Calculated properties

When a Nb substitutional on Ga (Nb(Ga)) in wurtzite GaN (charge +1, spin 1/2, about C1 symmetry, nucleus: Ga with 4 N at 1.94 to 1.97 Å, 3.29 Å from the atom with the most spin) is calculated with r2SCAN on HSE06 geometries (remark: the isotropic part lacks core polarization; in a test radical the isotropic part was over 25% off the all-electron value), the ⁶⁹Ga isotropic hyperfine coupling is 98.2 MHz and the anisotropic part (A∥ − a_iso)/2 of the ⁶⁹Ga hyperfine interaction is 4.48 MHz.
When a Na substitutional on Ga (Na(Ga)) in zincblende GaAs (charge -1, spin 1/2, about C3v symmetry, nucleus: Ga with 4 As at 2.41 to 2.47 Å, 6.71 Å from the atom with the most spin, mean of 3 alike) is calculated with PBEsol on HSE06 geometries (remark: the isotropic part lacks core polarization), the ⁶⁹Ga isotropic hyperfine coupling is 1.50 MHz and the anisotropic part (A∥ − a_iso)/2 of the ⁶⁹Ga hyperfine interaction is 1.90 MHz.
We ran HSE06 on a Be substitutional on Ga (Be(Ga)) in monoclinic Ga2O3 (charge +1, spin 1, on the Ga site with 4 O at a mean 1.84 Å, about C1 symmetry, nucleus: Ga with 4 O at 1.83 to 1.87 Å, 5.13 Å from the atom with the most spin) (remark: a lower, rearranged state exists; the isotropic part lacks core polarization) and found that its ⁶⁹Ga isotropic hyperfine coupling is -12.6 MHz and its anisotropic part (A∥ − a_iso)/2 of the ⁶⁹Ga hyperfine interaction is 0.32 MHz.
We ran HSE06 on a complex of a Ga substitutional on Al and a Li substitutional on Al (Ga(Al)–Li(Al)) in wurtzite AlN (space group P6_3mc, No. 186) (charge +1, spin 3/2, about Cs symmetry, nucleus: Ga with 4 N at 1.92 to 1.96 Å, part of the defect, 3.8 Å from the atom with the most spin) (remark: the isotropic part lacks core polarization) and found that its ⁶⁹Ga isotropic hyperfine coupling is -32.3 MHz and its anisotropic part (A∥ − a_iso)/2 of the ⁶⁹Ga hyperfine interaction is 1.54 MHz.